Simulation summary

Task: estimate the DFT-LDA result for Pd substituting for Co in Ti2CoGa (P4/mmm) (1 in every 8 substituted).
Answer: electronic density of states near the Fermi level (within about 0.4 eV) 1.025 states/eV per atom

Task: estimate the DFT-LDA result for a neutral In vacancy in AgIn2Ga9 (P4/mmm) (24-atom cell).
Answer: electronic density of states near the Fermi level (within about 0.4 eV) 0.413 states/eV per atom

Task: estimate the GGA-PBEsol result for neutral interstitial Zn in Sr4Zn (I4/mmm) (cell size N_atoms = 25).
Answer: electronic density of states near the Fermi level (within about 0.4 eV) 1.074 states/eV per atom

Task: estimate the r²SCAN result for CaNbPd6 (P4/mmm) (remark: doubtful).
Answer: electronic density of states near the Fermi level (within about 0.4 eV) 0.388 states/eV per atom

Task: estimate the WC result for TiW (R3).
Answer: electronic density of states near the Fermi level (within about 0.4 eV) 1.080 states/eV per atom

Task: estimate the GGA-PBEsol result for Bi substituting for W (site 2 of 2) in NbW2MoS8 (Pmm2) (1 in every 4 substituted).
Answer: electronic density of states near the Fermi level (within about 0.4 eV) 0.405 states/eV per atom

Q: What does GGA-PBEsol give for Ba2UCoO6 (Fm-3m) (remark: doubtful)?
A: The electronic density of states near the Fermi level (within about 0.4 eV) is 0.498 states/eV per atom and the near-EF spin polarization is -63.16 %.

Q: What does r²SCAN give for a neutral C vacancy in V4C2Si (Cmcm) (cell size N_atoms = 42)?
A: The electronic density of states near the Fermi level (within about 0.4 eV) is 0.584 states/eV per atom.